compound	system	functional	remark	result
a-HfO₂/a-In₃GaZn₂O₈ interface with a nearby indium vacancy	depth in a-In₃GaZn₂O₈ = 3.2 Å, relative to interface 1	TASK	one site in one model; a metastable level in HSE06; the glass itself may hold the carrier; the same calculation in HSE06 missed its lab check	trap energy ET − EV for the -1/-2 transition, with respect to the a-In₃GaZn₂O₈ valence band 0.80 eV; trap energy ET − EV for the -2/-3 transition, with respect to the a-In₃GaZn₂O₈ valence band 0.57 eV
interstitial-type H defect near the boundary of non-crystalline Al₂O₃ on non-crystalline In₃GaZn₂O₈	d = 0.2 Å from interface 2 into a-Al₂O₃, bonding: 1 O (q = +1), 1 Ga (q = -1)	HISS	one site in one model; one charge is only metastable; its depth differs with its charge; the same calculation in HSE06 missed its lab check	trap energy ET − EV for the +1/-1 transition, with respect to the a-In₃GaZn₂O₈ valence band 3.98 eV